Computed values

A neutral Cu antisite on the Ir site (site 2 of 3) in CuIr<sub>3</sub>La<sub>4</sub> (Pmm2) (32-atom supercell) was studied in r2SCAN, where its mean outward shift of the defect site's first shell of neighbours equals 0.042 Å and its largest shift of a host atom equals 0.127 Å.
Within optB86b-vdW, the (100) surface of Pd2SnP (Pnma) (13.8 Å film) is found to have a density of states within about 0.2 eV of the Fermi level of 0.423 states/eV per atom.
A (10-10)-oriented film of iron diboride (approx. thickness 10 Å, Mn instead of the outermost Fe) was studied in SCAN+rVV10 (remark: doubtful), where its computed band gap equals 0.00 eV.
Within r2SCAN, the GaPdMg(100) surface (I4mm) (6.5-Å-thick slab) is found to have a work function of 3.76 eV.
Within PBEsol, Y2Ga6As3N5 (Amm2) is found to have a density of states within about 0.4 eV of the Fermi level of 0.052 states/eV per atom.
the BiPd<sub>8</sub>Pt<sub>2</sub>(100) surface (C2/m) (20.7-Å-thick slab) was studied in optPBE-vdW (remark: doubtful: it includes the strain energy of another functional's geometry), where its surface energy equals 1.93 J/m2.
A neutral Zn antisite on the Te site (site 8 of 10) in Zn<sub>8</sub>CdMgTe<sub>10</sub> (P1) (40-atom host supercell, chemical potentials taken from the elemental phases) was studied in HSE06 (remark: doubtful: it includes the strain energy of another functional's geometry), where its formation energy equals 3.95 eV.
Within v2-sregTM, CuAgSbS<sub>4</sub> (Imma) is found to have a density of states within about 0.4 eV of the Fermi level of 0.392 states/eV per atom.
Within r2SCAN, α-rubidium azide (I4/mcm) is found to have a volume of 18.6 Å³/atom.
Within optB86b-vdW, Sb substituting for Si in MoNi2Si2 (P4/mbm) (1 in 12) (remark: doubtful: it includes the strain energy of another functional's geometry) is found to have a substitution energy of 2.42 eV.
The (110) surface of RuPtNiAl3 (P4mm) (8.6 Å film) was studied in r²SCAN+rVV10, where its work function equals 4.93 eV.
Within BEEF-vdW, the CoZrMg(001) surface (Cmcm) (11.9-Å-thick slab) is found to have a work function of 3.85 eV.
Ag substituting for Cu in YCu2O4 (C2/c) (1 in 8) was studied in r²SCAN+rVV10, where its substitution energy equals 1.40 eV.
Within PBEsol, PtIrSi (P4/nmm) is found to have a volume of 14.7 Å³/atom.
NbZr<sub>3</sub>C<sub>2</sub>N<sub>2</sub> (P-6m2) was studied in PET-OMat-S (machine-learned potential), where its elastic constant C44 equals 113.5 GPa, its Poisson's ratio (Hill average) equals 0.255, its longitudinal speed of sound in a polycrystal equals 7.628 km/s, its transverse speed of sound in a polycrystal equals 4.375 km/s and its elastic Debye temperature equals 629.1 K.
Within mBEEF, the Zn<sub>2</sub>PAt(110) surface (I-42d) (8.5-Å-thick slab) is found to have an ionization potential of 6.05 eV.
Si at the As position (site 2 of 2) in a sheet of arsenic trioxide (sublattice concentration 1/8) was studied in PET-OMat-S (machine-learned potential), where its substitution energy equals -1.26 eV.
Within MACE-MPA-0 (machine-learned potential), TiW2NbO8 (Imm2) (remark: doubtful: it relaxed to a cell whose proportions differ from the given one's by over 8%) is found to have a lowest optical phonon at the zone centre (negative if imaginary) of -58.68 cm⁻¹.
Within r²SCAN+D3(BJ), an ultrathin sheet of ScSbS<sub>3</sub> (P2<sub>1</sub>/m) (layer count 2) is found to have an ionization potential of 5.72 eV.
Ir4CoRu4 (Imm2) was studied in HSE06, where its density of states within about 0.4 eV of the Fermi level equals 0.706 states/eV per atom.
Within r2SCAN, a neutral F vacancy (next to 1 Ni) in a sheet of NiBi2F8 (33-atom cell) (remark: doubtful) is found to have an ionization potential of 5.38 eV.
A neutral Se-on-Cd antisite (site 3 of 3) in Cd5S4Se (R-3m) (30-atom cell) was studied in GW (G₀W₀@r²SCAN), where its computed widest gap near the Fermi level equals 1.078 eV and its computed gap between filled and empty levels equals 1.078 eV.
AgPbAsS3 (P21/c) was studied in PBEsol, where its formation energy equals -0.28 eV/atom.
Within r2SCAN, N at the O position in BaH<sub>4</sub>O<sub>2</sub>Br<sub>2</sub> (C2/c) (sublattice concentration 1/16) is found to have a net spin moment of the cell of 1 μB.